Calculated properties

[r²SCANh] rhombohedral ordered HgZr0.125Ti0.875O3 (space group R3) (remark: without LO-TO splitting): highest zone-center phonon frequency = 814 cm-1
[r²SCAN+U] Mg3NiO4 (space group P4/mmm): bulk modulus = 175 GPa
[DFT (r2SCAN)] delafossite LaCuO2 (space group R-3m), temperature: 300: lattice thermal conductivity in its best direction at 300 K by the Boltzmann equation in r2SCAN = 20.28 W/(m K), mean lattice thermal conductivity with one isotope of each element at 300 K by the Boltzmann equation in r2SCAN = 15.04 W/(m K), share of the heat-carrying phonons' scattering that is by four-phonon collisions at 300 K by the Boltzmann equation in r2SCAN = 18.8 %, free path beyond which half of the heat is carried at 300 K by the Boltzmann equation in r2SCAN = 165.3 nm, lattice thermal conductivity along a at 300 K by the Boltzmann equation in r2SCAN = 12.34 W/(m K), lattice thermal conductivity along b at 300 K by the Boltzmann equation in r2SCAN = 12.34 W/(m K)
[DFT-PBEsol] hexagonal N1 Si1 Ti2 (space group P6_3/mmc): phonon-limited resistivity at 300 K = 11.9 μΩ cm
[hybrid DFT (HSE06)] monoclinic Li5 S5 U1 (space group C2/m): theoretical least direct gap = 2.64 eV, theoretical band gap with spin-orbit coupling = 2.25 eV
[r²SCAN+rVV10] SbAsO3 (space group P21/c): shear modulus = 10 GPa, Young's modulus = 25 GPa
[rev-vdW-DF2] tetragonal K1 Mg2 P1 Sb1 (space group P4/nmm): volume = 25.4 Å³/atom
[DFT (r2SCAN)] cubic Bi1 Nb12 Sn3 (space group Fm-3): formation energy = -0.18 eV/atom
[hybrid DFT (HSE06)] orthorhombic Ca1 O4 Ta2 (space group Cmm2): theoretical least direct gap = 2.69 eV, theoretical band gap with spin-orbit coupling = 2.06 eV, density = 8.86 g/cm³, energy above competing phases = 27 meV/atom
[DFT (r2SCAN)] Lu2O3 (space group Ia-3): lattice thermal conductivity in its best direction at 300 K by the Boltzmann equation in r2SCAN = 13.77 W/(m K)
[DFT (r2SCAN)] monoclinic Ba1 Ca1 N3 Ta1 (space group P2_1/c): bulk modulus = 78 GPa
[DFT (r2SCAN)] monoclinic Ca1 Dy1 N2 Nb1 O4 Ti1 (space group Pc): volume = 11.8 Å³/atom
[r²SCAN+U] tetragonal B6 Fe4 O13 (space group I-42m): formation energy = -2.29 eV/atom
[r²SCAN's bands fitted to HSE06's (with spin-orbit coupling)] ZnGaAlGeN4 (space group Pc): band gap of the bands used, in HSE06 with spin-orbit coupling, negative for an overlap = 3.72 eV
[DFT (r2SCAN)] orthorhombic As4 K4 Li1 Mg1 Ni1 Ta1 (space group I222): density = 4.11 g/cm³, energy above competing phases = 49 meV/atom, cohesive energy = 3.20 eV/atom
[G0W0 from PBEsol] trigonal Mn3 Ta2 V1 (space group P-3m1), start: PBEsol: lifetime of electrons at 2 eV by G0W0 from PBEsol = 6.5 fs, inelastic mean free path of electrons at 2 eV by G0W0 from PBEsol = 1.8 nm, lifetime of holes at 2 eV by G0W0 from PBEsol = 6.1 fs, inelastic mean free path of holes at 2 eV by G0W0 from PBEsol = 1.5 nm, inelastic mean free path of electrons at 5 eV by G0W0 from PBEsol = 0.7 nm